SrAg2SnSe2S2 (space group C2) by r2SCAN+rVV10 -> highest lattice vibrational frequency 365 cm-1, highest LO phonon frequency at Γ 365 cm-1, average phonon frequency 135 cm-1, Debye characteristic temperature from the first moment of the phonon spectrum 260 K, max. phononic bandgap width 67 cm-1, ZPVE 25.2 meV atom⁻¹
Ho2SiO5 (space group P21/c) by DFT (r2SCAN) -> highest lattice vibrational frequency 1080 cm-1, highest LO phonon frequency at Γ 1073 cm-1, average phonon frequency 405 cm-1, Debye characteristic temperature from the first moment of the phonon spectrum 777 K, max. phononic bandgap width 237 cm-1, ZPVE 75.3 meV atom⁻¹
Li4Y3BiSe8 (space group R-3m) by DFT (r2SCAN) -> highest lattice vibrational frequency 309 cm-1, highest LO phonon frequency at Γ 308 cm-1, average phonon frequency 138 cm-1, Debye characteristic temperature from the first moment of the phonon spectrum 265 K, max. phononic bandgap width 0 cm-1, ZPVE 25.7 meV atom⁻¹
Cs3Ga2F9 (space group P6_3/mmc) by DFT (r2SCAN) -> highest lattice vibrational frequency 577 cm-1, average phonon frequency 230 cm-1, Debye characteristic temperature from the first moment of the phonon spectrum 441 K, max. phononic bandgap width 55 cm-1, ZPVE 42.8 meV atom⁻¹, specific heat at constant volume at 298 K 0.430 J/(g K)
calcite-type ScBO3 (space group R-3c) by DFT (r2SCAN) -> highest lattice vibrational frequency 1383 cm-1, highest LO phonon frequency at Γ 1383 cm-1, average phonon frequency 536 cm-1, Debye characteristic temperature from the first moment of the phonon spectrum 1027 K, max. phononic bandgap width 270 cm-1, ZPVE 99.6 meV atom⁻¹
CrP4 (space group C2/c) by DFT (r2SCAN) (remark: may be too low, without LO-TO splitting) -> highest lattice vibrational frequency 519 cm-1
In2Cr3F8 (space group P-1) by r2SCAN+U+rVV10 -> highest lattice vibrational frequency 573 cm-1, highest LO phonon frequency at Γ 573 cm-1, average phonon frequency 234 cm-1, Debye characteristic temperature from the first moment of the phonon spectrum 449 K, max. phononic bandgap width 51 cm-1, ZPVE 43.6 meV atom⁻¹
Pt2CrSe6 (space group C2/m) by r2SCAN+rVV10 -> highest lattice vibrational frequency 256 cm-1, average phonon frequency 161 cm-1, Debye characteristic temperature from the first moment of the phonon spectrum 309 K, max. phononic bandgap width 9 cm-1, ZPVE 29.9 meV atom⁻¹, specific heat at constant volume at 298 K 0.232 J/(g K)
AgNiRuF6 (space group P-31c) by r2SCAN+U -> highest lattice vibrational frequency 542 cm-1, highest LO phonon frequency at Γ 542 cm-1, average phonon frequency 258 cm-1, Debye characteristic temperature from the first moment of the phonon spectrum 496 K, max. phononic bandgap width 27 cm-1, ZPVE 48.1 meV atom⁻¹
ordered Ba0.5Sr0.5F2 (space group I4_1/amd) by DFT (r2SCAN) -> highest lattice vibrational frequency 363 cm-1, highest LO phonon frequency at Γ 363 cm-1, average phonon frequency 197 cm-1, Debye characteristic temperature from the first moment of the phonon spectrum 378 K, max. phononic bandgap width 18 cm-1, ZPVE 36.7 meV atom⁻¹
Na2S2O8 (space group P-1) by DFT (r2SCAN) -> highest lattice vibrational frequency 1334 cm-1, highest LO phonon frequency at Γ 1334 cm-1, average phonon frequency 477 cm-1, Debye characteristic temperature from the first moment of the phonon spectrum 915 K, max. phononic bandgap width 198 cm-1, ZPVE 88.7 meV atom⁻¹
Y2(CN2)3 (space group R-3c) by DFT (r2SCAN) -> highest lattice vibrational frequency 2257 cm-1, average phonon frequency 581 cm-1, Debye characteristic temperature from the first moment of the phonon spectrum 1114 K, max. phononic bandgap width 696 cm-1, ZPVE 108.0 meV atom⁻¹, specific heat at constant volume at 298 K 0.603 J/(g K)